According to PBEsol on HSE06 geometries, a W$_\text{i}$ center in wurtzite GaN (charge +3, spin 1/2, about Cs symmetry, nucleus: Ga with 4 N at 1.90 to 1.97 Å, 2.95 Å from the atom with the most spin, mean of 2 alike) (remark: the isotropic part lacks core polarization) has an isotropic hyperfine parameter a(⁶⁹Ga) of 137 MHz and an axial hyperfine coupling constant b of ⁶⁹Ga (with A∥ = a + 2b) of 4.70 MHz. According to HSE06, the V$_\text{As}$–H$_\text{i}$ center in ZB GaAs (charge +1, spin 1/2, about Cs symmetry, nucleus: Ga with 4 As at 2.45 to 2.47 Å, 4.09 Å from the atom with the most spin, mean of 2 alike) (remark: this charge is never the stable one; the isotropic part lacks core polarization) has an isotropic hyperfine parameter a(⁶⁹Ga) of 92.9 MHz and an axial hyperfine coupling constant b of ⁶⁹Ga (with A∥ = a + 2b) of 4.60 MHz. According to r²SCAN on HSE06 geometries, interstitial P in zinc-blende GaP (F-43m) (charge 0, spin 1/2, about Cs symmetry, nucleus: Ga with 4 P at 2.24 to 2.40 Å, 2.24 Å from the atom with the most spin) (remark: the isotropic part lacks core polarization; in a test radical the isotropic part was over 25% off the all-electron value) has an isotropic hyperfine parameter a(⁶⁹Ga) of -44.0 MHz and an axial hyperfine coupling constant b of ⁶⁹Ga (with A∥ = a + 2b) of -3.67 MHz. At the r²SCAN on HSE06 geometries level, Al on Ga's site next to interstitial F in InGaZnO4 (P2/m) (Ga and Zn ordered in rows, charge +2, spin 3/2, about C1 symmetry, nucleus: Ga with 5 O at 1.89 to 2.10 Å, 4.38 Å from the atom with the most spin) (remark: the isotropic part lacks core polarization; in a test radical the isotropic part was over 25% off the all-electron value) shows an isotropic hyperfine parameter a(⁶⁹Ga) of -29.4 MHz and an axial hyperfine coupling constant b of ⁶⁹Ga (with A∥ = a + 2b) of -0.69 MHz.